DFT results

Q: What does r2SCAN give for the (110) surface plane of NaTl-type AlLi (4.5 Å slab)?
A: The E_vac − E_F is 3.7 eV.

Task: estimate the PBE result for the (11-20) surface of Hf2CH (R-3m) (9.8 Å film).
Answer: E_vac − E_F 3.4 eV

Task: estimate the PBEsol result for the (112̄0) surface plane of ZrHfCN (R3m) (6.5 Å slab).
Answer: E_vac − E_F 3.4 eV

Task: estimate the PBEsol result for the (111) surface plane of NiAs₂ (Fm3̄m) (16.7 Å slab).
Answer: E_vac − E_F 4.9 eV

Q: What does PBEsol give for a (100) slab of TiHfGeSi₃ (~9 Å thick, indexed on the ordered crystal's axes, outermost Ge replaced by Pt)?
A: The E_vac − E_F is 4.2 eV.

Q: What does r2SCAN+rVV10 give for the (100) surface plane of TiSi (Cmmm) (9.0 Å slab)?
A: The E_vac − E_F is 3.9 eV.

Task: estimate the PBE+SOC result for a two-dimensional crystal of TaNbS₂Se₂.
Answer: E_vac − E_F 5.7 eV

Q: What does PBEsol give for the (100) surface plane of Co₂FeWP₂ (Pmn2₁) (3.6 Å slab)?
A: The E_vac − E_F is 4.9 eV.

Q: What does PBEsol give for the (101̄1) surface plane of Cu₃Pt₂ (R3̄m) (6.9 Å slab)?
A: The E_vac − E_F is 5.2 eV.

Q: What does PBE give for the (010) surface plane of Hf₂CN (Pmmn) (6.9 Å slab)?
A: The E_vac − E_F is 2.8 eV.

Task: estimate the PBE result for the (010) surface plane of CoFeB₂ (Amm2) (8.6 Å slab).
Answer: E_vac − E_F 4.8 eV

Q: What does PBE give for the (010) surface plane of TiZrSi₄ (P2₁/m) (3.6 Å slab)?
A: The E_vac − E_F is 4.3 eV.

Q: What does PBE give for the (110) surface plane of RhCo (P4/mmm) (7.5 Å slab)?
A: The E_vac − E_F is 4.9 eV.

Task: estimate the PBE result for the (100) surface plane of Ni₅Pd (C2/m) (18.6 Å slab).
Answer: E_vac − E_F 5.0 eV

Task: estimate the PBEsol result for the (010) surface plane of Ti₂CSi (Pmc2₁) (4.7 Å slab).
Answer: E_vac − E_F 4.4 eV

Q: What does LDA give for the (101̄0) surface plane of Zr₃CN₂ (P3̄m1) (8.5 Å slab)?
A: The E_vac − E_F is 3.9 eV.